DFT results

corundum (aluminum(III) oxide), aluminum-site lanthanum (La_Al), charge +1, spin 1/2, about C1 symmetry, nucleus: Al with 6 O at 1.78 to 2.05 Å, 2.01 Å from the atom with the most spin
functional: r²SCAN on HSE06 geometries
remark: the isotropic part lacks core polarization
a_iso(²⁷Al): -10.8 MHz
²⁷Al anisotropic hyperfine constant b (A∥ = a + 2b): 0.59 MHz

Ca2AgSi3 (No. 69), r2SCAN-relaxed structure, a < b < c
functional: DFT-r2SCAN
ballistic-limit conductance per cross-sectional area, current crossing the (111) plane: 0.114 ×10¹⁵ S/m²

interstitial Mg in amorphous Ru50Ta50, relaxation started from the biggest holes in the network, averaged over sites
functional: RPBE on r²SCAN geometries
remark: the same calculation in r2SCAN missed its lab check; a learned potential made the glass; other atoms move most in some hops; single hops understate the barrier to diffusion
single-hop diffusion barrier, easiest hop: 1.51 eV

intermediate in the aqueous cleavage of the Ti-N bond of Ti(OH)3-NHTi(OH)3 (a cluster model of the oxidised surface of a nitride of Ti) by HF with H3O⁺, 3 further explicit waters, etchant at 1 mol/L, its parts already together, a path on which the metal first binds the new group; at this point: with the bond whole and a new group other than water on the metal
functional: ωB97M-V/SMD//B3LYP-D4
Wiberg bond index of the Ti–N bond to the leaving group: 0.62
IAO partial charge of the central Ti: 1.58 e
IAO atomic charge on the departing N atom: -0.93 e
Wiberg index of the Ti–F bond just formed: 0.72